Computed values

Formula  Space group  Case  Theory  Remark  Absolute Seebeck coefficient S(T = 300 K) at doping level N = 1e+18 cm⁻³ [μV/K]  Absolute Seebeck coefficient S(T = 300 K) at doping level N = 1e+19 cm⁻³ [μV/K]  Absolute Seebeck coefficient S(T = 300 K) at doping level N = 1e+20 cm⁻³ [μV/K]  Absolute Seebeck coefficient S(T = 300 K) at doping level N = 1e+21 cm⁻³ [μV/K]
Sc2O2Te  I4/mmm  holes  r2SCAN + SOC  The undoped crystal's own electrons and holes change the coefficient by 10 μV/K or more up to 10¹⁹ per cm³ at 600 K and up to 10²⁰ at 900 K, and the second set's often at heavier doping and lower temperature too. Those values hang on the gap, and on giving electrons and holes the same relaxation time. r2SCAN usually makes a gap too narrow. HSE06 gives these bands a gap of 0.55 eV  598  408  212  48